First-principles data

[HISS] an O vacancy near the interface of amorphous La2O3 on amorphous SiO2, 6.1 Å into the amorphous La2O3 from interface 1 (remark: one site in one model; shallow levels aren't counted; a nearby site is lower; a lower state of another sort isn't counted; includes a wider rearrangement of the stack; a lower structure may be missing): energetically favored charge state with the Fermi level at the top of the valence band of amorphous La2O3 = 2 e, q(EF = E_CBM), a-La2O3 = -1 e